formula; space group; case; expt.; theory; result
Ga2Au; Fm-3m; -; -; r2SCAN meta-GGA; "density 9.85 g/cm³; energy above competing phases -79 meV/atom; cohesive energy 3.26 eV/atom; states at Fermi level 0.28 per eV per atom"
Ga5Pr; I4/mmm; spin polarisation off; -; r2SCAN meta-GGA; "density 6.76 g/cm³; states at Fermi level 0.212 per eV per atom"
Sm2CoGa8; P4/mmm; -; -; r2SCAN meta-GGA; "density 7.58 g/cm³; energy above competing phases 42 meV/atom; states at Fermi level 0.35 per eV per atom"
V2Li3Sb4; P63/mmc; -; -; DFT (PBEsol); "density 5.92 g/cm³; energy above competing phases 106 meV/atom; states at Fermi level 0.47 per eV per atom"
Ti2Fe3Li5O10; P1; -; -; r2SCAN meta-GGA; "density 4.20 g/cm³; energy above competing phases 37 meV/atom; cohesive energy 5.34 eV/atom"
TeSe; P1; -; -; r2SCAN+rVV10; "density 5.69 g/cm³; energy above competing phases 2 meV/atom; cohesive energy 2.62 eV/atom"
CrFeO3; R3c; -; CrFeO3 (R-3c): density 5 g/cm³; r2SCAN meta-GGA; "density 5.29 g/cm³; energy above competing phases 11 meV/atom; cohesive energy 5.38 eV/atom"
SnIn2Se; I-42d; -; -; HSE06 hybrid DFT; "density 5.36 g/cm³; energy above competing phases 49 meV/atom"
cubic perovskite MgAgF3; -; -; -; r2SCAN meta-GGA; "density 5.25 g/cm³; energy above competing phases 15 meV/atom; cohesive energy 4.20 eV/atom"
Na5Ca2Al(PO4)4; Cc; -; -; r2SCAN meta-GGA; "density 2.85 g/cm³; energy above competing phases 3 meV/atom; cohesive energy 5.32 eV/atom"
SiAs4Se8; F-43m; -; -; r2SCAN+rVV10; "density 4.91 g/cm³; energy above competing phases 49 meV/atom; cohesive energy 3.15 eV/atom"
dolomite-type SrSnB2O6; R-3; -; -; r2SCAN meta-GGA; "density 4.51 g/cm³; energy above competing phases -22 meV/atom; cohesive energy 6.04 eV/atom"
PdCs2As2; Cmcm; -; -; r2SCAN+rVV10; "density 5.11 g/cm³; energy above competing phases 211 meV/atom; cohesive energy 2.87 eV/atom; states at Fermi level 0.42 per eV per atom"
CoSeS; P213; -; -; r2SCAN meta-GGA; "density 6.06 g/cm³; energy above competing phases 24 meV/atom; cohesive energy 3.76 eV/atom; states at Fermi level 0.29 per eV per atom"
Ti2MgO4; R3m; -; Ti2MgO4 (spinel, Fd-3m): density 4.05 g/cm³ (pycnometry); r2SCAN meta-GGA; "density 4.01 g/cm³; energy above competing phases 20 meV/atom; cohesive energy 6.30 eV/atom; states at Fermi level 0.33 per eV per atom"
MoZr2O6; P-1; -; -; r2SCAN+U; "density 6.08 g/cm³; energy above competing phases 74 meV/atom"